Calculated properties

moissanite-6H (SiC), relaxed from P63mc polymorph 2; revTPSS (remark: doubtful: it includes the strain energy of another functional's geometry); relative total energy (R3m phase taken as zero) -0.21 meV per atom